| formula | symmetry | case | method | remark | smallest-magnitude principal value of the ²⁷Al hyperfine tensor [MHz] | intermediate-magnitude principal value of the ²⁷Al hyperfine tensor [MHz] | ²⁷Al principal hyperfine constant A_ii (largest in magnitude) [MHz] |
|---|---|---|---|---|---|---|---|
| wurtzite AlN | - | Ge_Al-V_Al complex, charge 0, spin 1, about C1 symmetry, nucleus: Al with 4 N at 1.87 to 1.90 Å, 3.17 Å from the atom with the most spin | HSE06 hybrid DFT | the isotropic part lacks core polarization | -13.1 | -14.3 | -14.7 |
| alpha-Al2O3 | R-3c | Os on Al's site, charge +3, spin 1, about C1 symmetry, nucleus: Al with 6 O at 1.79 to 2.10 Å, 2.92 Å from the atom with the most spin | HSE06 hybrid DFT | the isotropic part lacks core polarization | 6.68 | 6.92 | 10.4 |